Crystal  Space group  Theory  Result
Ti₄GaSnC₂  P6̄m2  r2SCAN  average net Bader charge per Ti atom 1.51 e; average net Bader charge per Ga atom -0.96 e; average net Bader charge per Sn atom -0.87 e; average net Bader charge per C atom -2.09 e
titanium monoselenide  P6̄m2  r2SCAN  product of resistivity and electron mean free path along the least favourable axis 99.5 ×10⁻¹⁶ Ω m²
copper indium diselenide  P3m1  r2SCAN+rVV10  Re εr at 633 nm wavelength 12; ε2 at 633 nm 4.2
In₇Cl₉  Pa3̄  r2SCAN+rVV10  nearest-neighbour In–Cl distance 2.53 Å